Al8As3P5 (Amm2), Amm2 ordered phase, 54% dissimilar pairs / GFN1-xTB (tight binding) / cell volume per atom 21.4 Å^3/atom
GeSiTi (P2/c), -3% (010) biaxial strain / PET-OMAD-S (machine-learned potential) / cell volume per atom 13.9 Å^3/atom